crystal; case; theory; remark; Hf 4f7/2 binding energy (referenced to the vacuum level of the adsorbate-free surface, calibrated to one measured line) [eV]
hydroxylated monoclinic HfO₂(1̄11) surface (2.3 terminal OH/nm², 2.3 bridging OH/nm²); "surface Hf atom (bonded to 6 O, and to I of the adsorbate; 1.5 Å below the adsorbate-free surface's top heavy atom) beside reacted HI (split into I (on Hf) and H (on O)), θ = 0.76 nm⁻²"; HSE06 ΔSCF on r2SCAN+rVV10 geometries; "its lab check passed, but had no case like this; its calibration, in a metal, may not carry over; other products may be lower; less sure for a transition metal in a compound"; 21.33